hafnium zirconate in Pc, Ti(Hf)-N(O) pair, orthorhombic (polar), (001) planes occupied alternately by Hf and Zr, defect charge +1, O site with CN = 3, C1 local symmetry by r2SCAN → d(N–O) at the defect 1.504 Å, total spin moment m_spin 0 Bohr magnetons